Computed values

formula; symmetry; method; mean atomic volume [Å^3/atom]
Ag₂AuIn; No. 123; DFT (LDA); 17.3